- CsSCN [Pnma]: r2SCAN+D3 calculated band-gap energy 4.72 eV
- zinc-blende ZnSe, single point on the r2SCAN geometry: DD-r2SCANH with spin-orbit coupling calculated band-gap energy 2.68 eV [measured: band gap = 2.7 eV (zincblende, 298 K)]
- Fe$_2$Ge$_3$ [P$\bar{4}$c2]: PBE0 calculated band-gap energy 0.29 eV
- LiSrAlF$_6$ [P$\bar{3}$1c]: HSEsol calculated band-gap energy 9.76 eV [measured: optical gap = 10.4 eV (optical absorption edge)]
- rock-salt SrSe [Fm$\bar{3}$m]: hybrid DFT (HSE06) calculated band-gap energy 3.10 eV [measured: band gap = 3.81 eV (NaCl type, single crystal, 2 K, indirect, X conduction band to Γ valence band)]
- CaCl2-type CaBr$_2$: HSEsol calculated band-gap energy 5.84 eV
- Bi2I4O13 [P212121]: r2SCANh calculated band-gap energy 4.47 eV
- chalcopyrite-type ZnSiP$_2$: RPBE calculated band-gap energy 1.49 eV [measured: band gap = 2.1 eV (chalcopyrite)]